Simulation summary

HISS gives Na interstitial near the SiO$_2$/Si$_3$N$_4$ interface (amorphous Si$_3$N$_4$ layer, 4.4 Å away from interface 2, bonded to 4 nitrogen atom(s) when the charge is +1 and 4 when it is -1) (remark: one site in one model; a metastable level in HSE06; the same calculation in HSE06 missed its lab check) a (+1/0) charge transition level above the VBM of amorphous Si$_3$N$_4$ of 3.45 eV and a (0/-1) charge transition level above the VBM of amorphous Si$_3$N$_4$ of 2.16 eV.